DFT results

* LiZn(111) (Fd-3m)/Si3N4(10-10) (P63/m) stack: r2SCAN+rVV10 with HSE06 band edges (remark: this method failed a lab check: a barrier's change between two metals on one substrate) n-SBH 3.99 eV, p-SBH 1.80 eV
* Ti3Ga on 3C-SiC(001): r2SCAN with HSE06 band edges (remark: this method failed its lab check) n-SBH 0.24 eV, p-SBH 1.98 eV
* VB2 on CdS(0001): r2SCAN with HSE06 band edges (remark: this method failed its lab check) n-SBH -0.09 eV, p-SBH 2.25 eV
* PdTe2–1L-MoSSe (S side down) interface: r2SCAN+rVV10 with HSE06 band edges (remark: this method failed a lab check: a barrier's change between two contacts, against spectra) n-SBH 0.501 eV, p-SBH 1.446 eV
* NdCd(100) (Pm-3m)/NiO(100) (Fm-3m) stack: r2SCAN+rVV10 with HSE06 band edges (remark: this method failed a lab check: a barrier's change between two metals on one substrate; 4f levels left out) n-SBH 2.38 eV, p-SBH 2.25 eV
* Ir(110) (Fm-3m)/Sc2Si2O7(110) (C2/m) stack: r2SCAN+rVV10 with HSE06 band edges (remark: this method failed a lab check: a barrier's change between two metals on one substrate) n-SBH 2.35 eV, p-SBH 4.03 eV
* YPd3(110) (Pm-3m)/ZrGeTe4(010) (Cmc21) stack: r2SCAN+rVV10 with HSE06 band edges (remark: this method failed a lab check: a barrier's change between two metals on one substrate) n-SBH 0.31 eV, p-SBH 0.33 eV
* R-3m PdCoO2(0001) on Pnma YScO3(110): r2SCAN+rVV10 with HSE06 band edges (remark: this method failed a lab check: a barrier's change between two metals on one substrate) n-SBH 3.69 eV, p-SBH 2.62 eV
* NbGa3(001) (I4/mmm)/BaMg2As2(0001) (P-3m1) stack: r2SCAN+rVV10 with HSE06 band edges (remark: this method failed a lab check: a barrier's change between two metals on one substrate) n-SBH 0.14 eV, p-SBH 1.43 eV
* NiSi on β-Ga2O3(001): r2SCAN with HSE06 band edges (remark: this method failed its lab check) n-SBH 0.51 eV, p-SBH 3.67 eV
* 4H-SiC–a-Si0.9Ba0.1O1.9 interface: r2SCAN with hybrid band edges (remark: a learned potential made the glass; this method failed a lab check: barrier for electrons) CBM of Si0.9Ba0.1O1.9 relative to 4H-SiC 2.756 eV
* Mg in place of Ga at the interface of Pt(110) on β-Ga2O3(100), 1.89×10¹⁴ per cm²: HSE06 (remark: a lone dopant may differ; an idealized interface; the same calculation in r2SCAN failed its lab check on Si and Ge) barrier height for electrons (ΦB,n) 1.79 eV, p-type SBH 2.40 eV